Calculated properties

rearranged bare monoclinic HfO₂(001) after adsorption of 11.4 HBr/nm² (periodic surface cell, 1.05 nm² in area) was studied in RPBE//r²SCAN+rVV10 (remark: a rebuilt layer, which a real surface needn't reach), where its E_vac(modified) − E_vac(unmodified), each relative to the potential deep in the slab equals 0.67 eV.

Within r²SCAN ΔSCF on r²SCAN+rVV10 geometries, a Br atom (bonded to 3 Ru of the surface) of reacted Br2 (split into 2 × Br (on Ru)) on ruthenium (0001) bearing a complete H adlayer in the fcc positions (adsorbed at an areal density of 0.99/nm²) (remark: not checked against measurements; other products may be lower) is found to have a ΔBE(Br 3d5/2) relative to Br-bonded Br in Br₂ gas, after adding the adsorbate-free surface work function Φ of -3.49 eV, a Br 3d5/2 BE shift due to initial-state effects (reference: Br attached to one Br in an isolated Br₂ molecule, after addition of the work function of the surface without adsorbate) of 0.02 eV and a Br 3d5/2 binding-energy shift due to final-state effects (relative to Br bonded to Br in Br₂ gas, with the adsorbate-free surface's work function added) of -3.51 eV.

Within r2SCAN meta-GGA, the F_O-Sn_Zn associate in wurtzite OZn (defect charge of +1) (remark: such values missed their lab check, which had only other elements) is found to have an initial-state Zn 2p ΔBE referenced to the defect-free host (1 atom, distance to defect center 2.3 Å, algebraic minimum over 2 nonequivalent sites at that distance) of 0.81 eV, a zinc 2p initial-state chemical shift in binding energy, referenced to the perfect lattice and averaged over the 2 atoms in the higher-valued of 2 distinct sets lying 2.3 Å from the centre of the defect of 0.87 eV, an initial-state Zn 2p core-level binding energy shift relative to the pristine crystal for an atom 3.2 Å from the defect center of 0.65 eV and a Zn 2p binding-energy shift from the defect-free crystal in the initial-state approximation (average of 3 atoms 4.0 Å from the defect center) of 0.27 eV.

Within DD-PBE0 on HSE06 geometries, V_In in zinc-blende InP (F-43m, no. 216) (charge -1, spin 1, about C2v symmetry, nucleus: In with 4 P at 2.56 Å, 4.8 Å from the atom with the most spin, mean of 6 alike) (remark: a lower, rearranged state exists; the ground state is unsure; the isotropic part lacks core polarization) is found to have a ¹¹⁵In isotropic hyperfine constant of -7.17 MHz and a b(¹¹⁵In) (A∥ = a + 2b) of -0.18 MHz.

Within transition-state theory on r²SCAN+rVV10, Mo(C6H6)2 adsorbed on a full inhibitor layer of acetylacetone (enol) (bound by Hacac → C5H7O2* + ½ H2; 3.3 per nm²) on bare molybdenum(110) (1.54 nm² of surface per supercell) (remark: not checked against measurements; a structure isn't fully relaxed; with estimated vibrations) is found to have an Arrhenius activation energy for molecular desorption (250 °C) of 0.45 eV, a log10 of the desorption prefactor of the molecularly adsorbed species in s⁻¹ at 250 °C of 16.4, a log10 of the rate coefficient for molecular desorption in s⁻¹ at 150 °C of 11.0, a log10 of the rate coefficient for molecular desorption in s⁻¹ at 250 °C of 12.1 and a log10 of the rate coefficient for molecular desorption in s⁻¹ at 350 °C of 12.8.

Within HSE06 hybrid DFT, B_Te in TeZn (F-43m, no. 216) is found to have a ZPL energy for electron capture by the -1 charge state of 1.29 eV, a relaxation energy E_rel (electron capture, initial charge -1) of 0.32 eV, an average phonon energy ⟨ħω⟩ for electron trapping at a defect of charge -1 of 32 meV, a S (Huang–Rhys, lower bound) for e⁻ capture at q = -1 of 10.1, a classical barrier for nonradiative electron capture in the -1 charge state of 0.74 eV and a free-to-bound emission peak (radiative electron capture, initial q = -1) of 0.97 eV.

polar orthorhombic (Pca21) ZrO2 with Gd on 6.25% of the cation sites and compensating vacancies on 1.56% of the O sites ((111) film at -1% biaxial strain, one quasi-random Zr30Gd2O63 cell, single domain, axis 1 the long one and 3 along the polarization as counted from fluorite) was studied in DFT (PBEsol) (remark: not checked against measurements), where its e31 equals -0.20 C/m², its e32 equals -1.54 C/m², its e15 equals 0.01 C/m² and its e24 equals 0.97 C/m².

The reaction N-H* + Hf(MeCp)2Me(OMe) → N-Hf(MeCp)2(OMe)* + CH4 (Hf(MeCp)2Me(OMe) = methoxo(methyl)bis(methylcyclopentadienyl)hafnium) on a-Si₃N₄ slab terminated by NH₂ (4.3 nm⁻²) and NH (4.3 nm⁻²) (surface cell area 1.16 nm², p = 10 Pa) was studied in transition-state theory on ωB97M-V//r²SCAN+rVV10 (remark: r2SCAN+rVV10 missed its lab check on sticking probabilities; its edge-sharing tetrahedra may be unusually reactive; one patch of a glass that a learned potential made; the slab has a lower form; with estimated vibrations), where its log10 of the net turnover frequency in s⁻¹ at 150 °C, neglecting competing reactions equals -4.3, its log10 of the net turnover frequency in s⁻¹ at 250 °C, neglecting competing reactions equals -4.3, its log10 of the net turnover frequency in s⁻¹ at 350 °C, neglecting competing reactions equals -4.4 and its log10 of the net turnover frequency in s⁻¹ at 450 °C, neglecting competing reactions equals -4.4.

Within r²SCAN+rVV10, a free-standing (101) film of 6 cation layers cut from tetragonal (P42/nmc) Hf0.5Zr0.5O2 (indexed on a 3.6 × 3.6 × 5.2 Å cell, Hf and Zr in alternate planes, bare) (remark: not checked against measurements) is found to have a ⟨dM–O⟩ for surface μ_3-O of 2.23 Å, an average Bader charge on surface O atoms bonded to 3 cations of -1.34 e, a ⟨dM–O⟩ for surface μ_4-O of 2.20 Å and an average Bader charge on surface O atoms bonded to 4 cations of -1.33 e.

Within DD-RSH-CAM, a substitutional Bi impurity at the Al site in CuAu-I Ga₀.₅Al₀.₅As (chemically ordered alloy) is found to have a no-phonon line energy for hole trapping by the defect in charge state 0 of 1.05 eV, a reorganization energy for hole capture by the q = 0 defect of 0.14 eV, an average phonon energy ⟨ħω⟩ for hole trapping at a defect of charge 0 of 29 meV, a Huang–Rhys factor S (lower bound, hole capture, q = 0) of 4.9, a classical hole capture barrier (q = 0) of 1.46 eV and an Eem (radiative h⁺ capture, initial charge 0) of 0.91 eV.

Within ωB97X-D3(BJ), the gas-phase formation of MoO(OOH)Cl₃ and HCl from MoOCl₄ and H₂O₂ by protonolysis is found to have a R_Mo–Cl (reacting bond in reactant 1) of 2.27 Å, a Mayer bond order of the first reactant's reacting molybdenum–chlorine bond of 1.09, a q(Mo) (Hirshfeld, reactant 1) of 0.82 e, a H–O interatomic distance for the bond undergoing reaction in the second reactant of 0.97 Å and a Mayer bond index for the H-O bond that reacts in the second reactant of 0.98.

Within ωB97X-D3(BJ), the addition reaction MoO₂Cl₂ + NH₃ → MoO(NH₂)(OH)Cl₂ in the gas phase is found to have a Hirshfeld charge at the Mo center of the product of 0.89 e.

the gas-phase reaction NbF4(hmds) → NbF4 + hmds (hmds: bis(trimethylsilyl)amido) was studied in ωB97M(2)//PBE0-D3(BJ) (remark: not checked against measurements), where its BDE at 298 K equals 391.4 kJ mol⁻¹.

The etch reaction ScF3(s) + NH3(g) → ScF3(NH3)(g) of solid ScF₃ (Pm-3m) was studied in r²SCAN+rVV10, where its energy of the overall reaction per atom removed equals 2.25 eV.

Within HSE06-D3//r²SCAN+rVV10, GeH4 adsorbed on fluorinated monoclinic ZrO2(-111), with 18.0 F per nm² (coverage 0.75 per nm², intact) (remark: not checked against measurements; the surface is metastable, as it has a lower form) is found to have a ΔE_ads (negative means binding) of -0.39 eV.

Within r²SCAN molecular dynamics, one impact of a neutral 25 eV Ar atom on silicon (100) (clean p(2×2) buckled-dimer starting surface, added fluorine coverage 13.5 nm⁻²) (incident along the normal, aimed at a point 0.1 Å from the middle of the widest gap between the top atoms, on a line that passes 1.44 Å from F 0.5 Å below the top and 0.89 Å from Si 3.5 Å below the top, slab at 0 K, depths below the host's highest atom, negative above it) (remark: one trajectory, not a mean) is found to have a projectile depth d(t = 672.5 fs) of -2.59 Å.

Within r²SCAN+rVV10, a bilayer of α-In2Se3 (fourfold side up) on α-In2Se3 (fourfold side down) sliding from AbBcA BaCcB to AbBcA CbAaC stacking (at +4% biaxial strain, sites lettered from the bottom, anions in capitals) (remark: not checked against measurements) is found to have a Frenkel-Kontorova shear soliton energy of 0.704 eV/nm, a tensile domain wall energy γDW from the Frenkel-Kontorova model of 1.286 eV/nm and a width of a tensile domain wall in the Frenkel–Kontorova model of 5.15 nm.

the reaction cyclo[CH(SiI)CHCHCHCH]* → cyclo[CH(Si)CHCHCHCH]* + I* on Si-terminated hexagonal MoSi2(10-11) was studied in rev-vdW-DF2, where its TS I···Si distance (bond cleavage) equals 3.91 Å, its absolute value of the transition-state imaginary frequency, frozen slab equals 19 cm⁻¹, its net atomic Bader charges summed over the adsorbate in the transition state equals -1.33 e and its zero-point energy correction to the forward activation energy equals -0.01 eV.

Within ωB97X-D3(BJ), gaseous HfH2Cl2 (name: dichlorodihydridohafnium) is found to have a ZPE of 0.396 eV, a lowest harmonic frequency of 91 cm⁻¹ and a highest ν_harm of 1801 cm⁻¹.

An O atom (bonded to 2 Ga and 1 Zn; to 1 In, 2 Ga and 1 Zn without the defect; 2.00 Å from the defect) at interstitial H (charge +1; as a hydroxyl; nearest metals In at 2.6 Å, In at 2.6 Å, In at 2.7 Å, Ga at 2.8 Å and Ga at 2.8 Å) in amorphous InGaZnO4 of low density (5.53 g/cm³) was studied in LAK on r²SCAN geometries (remark: such values missed their lab check; a learned potential made the glass; includes a lasting rearrangement of the glass), where its ¹⁷O quadrupolar coupling constant C_Q equals 3.84 MHz.

Within B2GP-PLYP-D3(BJ)//ωB97X-D3(BJ), the vapor-phase elimination of atomic F from FCN to give CN (parent molecule: cyanogen fluoride) (remark: not checked against measurements) is found to have a dissociation energy at 0 K of 5.35 eV.

Ca-substituted polar orthorhombic Hf₀.₅Zr₀.₅O₂ with Ca on 6.25% of cation sites and 3.12% of the O sites vacant to compensate it ((111) film with εxx = εyy = -2% in the film plane, one quasirandom Hf₁₅Zr₁₅Ca₂O₆₂ supercell, monodomain, index 1 for the long axis, index 3 for the polarization direction relative to fluorite) was studied in r²SCAN+rVV10 (remark: not checked against measurements), where its stiffness tensor element c11 equals 397 GPa, its stiffness tensor element c22 equals 378 GPa, its stiffness tensor element c33 equals 377 GPa, its stiffness tensor element c23 equals 130 GPa, its stiffness tensor element c13 equals 139 GPa and its stiffness tensor element c12 equals 171 GPa.

gaseous ZrCl2(OEt) (name: dichloro(ethoxo)zirconium) was studied in ωB97M-V//ωB97X-D3(BJ), where its energy change of the cation on relaxation from the neutral geometry equals -0.26 eV and its E(anion//anion) − E(anion//neutral) equals -0.08 eV.

Within DD-PBE0 on HSE06 geometries, the Al_Si-As_Si associate in alpha-quartz O₂Si (P3₂21, no. 154) (charge +1, spin 1/2, about C1 symmetry, nucleus: O with 1 Si at 1.60 Å and 1 Al at 1.68 Å, 2.77 Å from the atom with the most spin) (remark: HSE06, which gave the structure, may spread the hole too far) is found to have a ¹⁷O Fermi contact term of -3.16 MHz, an electron–nuclear dipolar coupling constant T for ¹⁷O (A∥ = A_iso + 2T) of -5.91 MHz, a ¹⁷O quadrupole coupling constant of -3.72 MHz and an atomic spin population (Voronoi partitioning) of 0.030 electrons.